First-principles data

Hf<sub>3</sub>Ge(100) (P4<sub>2</sub>/n, No. 86)
functional: DFT-r2SCAN
work function φ: 3.6 eV

ZrGeSb (P4/nmm), (001) surface
functional: r²SCAN+rVV10
work function φ: 5.0 eV

CaY3O2N2 (C2/m), (001) surface
functional: DFT-r2SCAN
work function φ: 3.0 eV

TiAcO<sub>3</sub>(001) (Pnma, No. 62)
functional: DFT-r2SCAN
work function φ: 2.8 eV

Ir<sub>3</sub>RhO<sub>8</sub>(112) (Cmmm, No. 65)
functional: DFT-r2SCAN
work function φ: 5.4 eV

Co<sub>3</sub>Mn(111) (P4/mmm, No. 123)
functional: DFT-r2SCAN
work function φ: 4.8 eV

ZrSi2 (P42/nmc), (100) surface
functional: DFT-r2SCAN
work function φ: 4.4 eV
lab value: ZrSi2 (Cmcm): work function 3.95 eV

ZrY<sub>3</sub>O(211) (Pm-3m, No. 221)
functional: DFT-r2SCAN
work function φ: 3.2 eV

In<sub>2</sub>PdRhMg<sub>2</sub>(111) (P-4m2, No. 115)
functional: DFT-r2SCAN
work function φ: 3.9 eV

Nb<sub>8</sub>Zr(21-30) (P-31m, No. 162)
functional: DFT-r2SCAN
work function φ: 4.0 eV

NbN(10-11) (P-62m, No. 189)
functional: DFT-r2SCAN
work function φ: 3.9 eV
lab value: NbN (phase not stated): work function 3.92 eV

MoZrN<sub>2</sub>(012) (Pnma, No. 62)
functional: DFT-r2SCAN
work function φ: 3.8 eV